Calculated properties

ordered Sc<sub>0.2</sub>In<sub>0.8</sub>N, thin film exposing the (100) face, thickness ≈ 7 Å, indexed as {310} in the underlying cubic cell; v2-sregTM; work function: 4.4 eV
NiSe<sub>2</sub>, bromine on the selenium site (Br<sub>Se</sub>) in a sheet, x_Br = 3.12%; DFT (PBEsol); work function: 4.9 eV
Cd2HgSeTe2 (space group Cmc21); hybrid DFT (HSE06); mean electron effective mass: 0.07 electron masses
monoclinic AlAsIn<sub>3</sub>N<sub>3</sub> (space group Pm, #6); DFT (LDA); density of states within about 0.4 eV of the Fermi level: 0.151 states/eV per atom
monoclinic Cd<sub>2</sub>HgSe<sub>3</sub> (space group P2<sub>1</sub>, #4), neutral mercury vacancy defect (Vac<sub>Hg</sub>), 24-atom supercell; hybrid DFT (HSE06); calculated widest gap near the Fermi level: 1.044 eV; calculated gap between filled and empty levels: 0.000 eV
orthorhombic Ge<sub>2</sub>NbNi<sub>2</sub>W (space group Pmn2<sub>1</sub>, #31); r2SCAN-L; density of states within about 0.4 eV of the Fermi level: 0.504 states/eV per atom
tetragonal CsFI(101) surface (space group I4/mmm, #139), 8.5 Å thick; HISS; ionization potential: 5.5 eV
tetragonal AgCuIn<sub>8</sub>Ni<sub>2</sub>(110) surface (space group P422, #89), 4.6 Å thick; hybrid DFT (HSE06) (remark: doubtful); density of states within about 0.2 eV of the Fermi level: 0.469 states/eV per atom
W3VS7Se (space group P3m1), Te substituting for Se, 1 in 4; r2SCAN+D3(BJ); density of states within about 0.4 eV of the Fermi level: 0.130 states/eV per atom; spin polarisation near the Fermi level: -41.76 %; net spin moment of the cell: 3.69 μB; largest spin moment on one atom: 0.926 μB
InPd4Sb3 (space group Imm2); DFT (PBEsol) (remark: without LO-TO splitting); highest zone-center phonon frequency: 209 cm⁻¹
tetragonal FePd<sub>4</sub>(110) surface (space group I4/m, #87), 12.9 Å thick; DFT (r2SCAN); net magnetic moment: 0.9 μB per atom
monoclinic O<sub>7</sub>Si<sub>2</sub>TiY (space group C2, #5); HLE16; calculated widest gap near the Fermi level: 2.571 eV; calculated gap between filled and empty levels: 0.719 eV